DFT results

Sodium impurity atoms dissolved in orthorhombic molybdenum hemicarbide (Mo₂C) (Pbcn) (rich limits from the elemental reference phases or the onset of spontaneous vacancy formation, neglecting secondary compound phases) was studied in optB86b-vdW on r2SCAN geometries (remark: the same calculation in r2SCAN missed its lab check), where its equilibrium activation energy Q for diffusion via Mo vacancies in the Mo-rich limit, measured from its lowest-energy site equals 5.41 eV and its C-rich equilibrium activation enthalpy of diffusion via V_Mo, with its most stable site as the zero of energy equals 5.14 eV.